With rVV10, we obtain for C6H10O3 (P32) (at 6 GPa) a lowest zone-center optical phonon frequency (negative if imaginary) of 53.50 cm^-1.
With HSE06, we obtain for Nb2Ni (#69) a lowest zone-center optical phonon frequency (negative if imaginary) of 131.9 cm^-1.